rev-vdW-DF2 predicts that O<sub>3</sub>(a) → O<sub>2</sub>(a) + O(a) on Ru(10-15) precovered with 2.2 trimethylenemethane/nm² (1.35 nm² cell, tmm: trimethylenemethane) (remark: this method missed its lab check on clean surfaces' barriers; the layer has a lower arrangement that the search missed; the layer rearranges into a higher form than its reference, and a lower one may exist; the search may have missed a lower arrangement of the layer; the barrier may be far too high, as the top wasn't joined to the reactant; any barrier to entering the layer is left out; no saddle, as the path falls straight to the products; further bonds break past the saddle) has an E<sub>a</sub>,app along the proposed path (gas-phase reactant as reference) of -3.64 eV.